DFT results

GGA-PBEsol gives the (0 0 1) facet of YbPtGe (Pnma, no. 62) (11.2 Å thick) a surface energy of 1.5 J/m2.